BaAl2Si2O8 (C2/c) by r²SCAN → c_V(298 K) 0.560 kJ/(kg K)